{"formula": "monoclinic TcCoCl6", "sg": "C2/m", "xc": "r²SCAN+U+rVV10 shifted to the HSE06 gap", "onset of direct absorption at 1 per μm [eV]": 3.06, "theoretical onset above band gap [eV]": 0.09, "onset of direct absorption at 10 per μm [eV]": 3.25, "direct absorption at 589 nm [per μm]": 0.00, "efficiency of an ideal solar cell 0.5 μm thick by direct absorption [%]": 4.0}
{"formula": "RbDyO2", "sg": "R-3m", "xc": "r²SCAN", "bulk modulus [GPa]": 90}
{"formula": "orthorhombic NiTbGe3", "sg": "Cmmm", "xc": "r²SCAN", "resistivity times mean free path along worst axis [×10⁻¹⁶ Ω m²]": 53.9}
{"formula": "Ag3Sb", "sg": "Pmm2", "xc": "r²SCAN", "mean Bader basin volume (Ag) [Å³]": 18.5, "mean Bader basin volume (Sb) [Å³]": 23.3}
{"formula": "tetragonal NiLaSb", "sg": "I41md", "xc": "r²SCAN", "mean Bader charge (La) [e]": 1.53, "mean Bader charge (Ni) [e]": -0.58, "mean Bader charge (Sb) [e]": -0.95}
{"formula": "monoclinic AuY2Ge", "sg": "P21/m", "xc": "r²SCAN", "field gradient Vzz (Ge) [×10²¹ V/m²]": -2.29, "field gradient's asymmetry (Ge)": 0.14, "quadrupole coupling size (Ge) [MHz]": 10.8, "highest NQR line (Ge) [MHz]": 1.80}
{"formula": "tetragonal Al4Au3NiY2", "sg": "P-4m2", "xc": "r²SCAN", "wavelength (dip in reflectance) [nm]": 390, "reflectance (dip in reflectance) [%]": 38}
{"formula": "monoclinic C14H10N2O5", "sg": "P21", "xc": "r²SCAN+rVV10", "energy above hull [meV/atom]": 314, "cohesive energy [eV/atom]": 5.24, "density [g/cm³]": 1.62}